S substituting for Co at the coincidence interface of Si-terminated CoSi2(111) with N-terminated WC-type TaN(0001) (one solute atom per 0.86 nm², with TaN strained -2.2% and -2.2% to fit a 7:12 surface-cell match at 10.9° rotation) was studied in DFT (r2SCAN) (remark: not checked against measurements; an idealized interface, with no sites tried inside the TaN; a lower structure may exist; the clean interface may be only metastable; the conductor would break within itself first; the fracture surfaces are metastable), where its free surface segregation energy, bulk CoSi₂ substitutional site → CoSi₂ fracture surface (negative when surface-bound) equals -2.33 eV.
chlorine substituted for silicon at the coincidence interface joining the silicon-terminated (111) faces of CoSi₂ and 3C-SiC (one solute atom per 1.10 nm², with SiC strained 1.5% and 1.5% to fit a 9:13 surface-cell match at 13.9° rotation) was studied in DFT (r2SCAN) (remark: not checked against measurements; an idealized interface, with no sites tried inside the SiC; includes a transfer of charge that parted faces wouldn't have), where its E_seg at the SiC fracture surface vs. a bulk CoSi₂ substitutional site (negative = bound) equals -4.67 eV.